Simulation summary

- Hf(cyclo[CCHCHCHCH])CpCl2 adsorbed on Hf/N-terminated HfN(100): rev-vdW-DF2 longest Hf-Cl bond length in the adsorbate 2.77 angstrom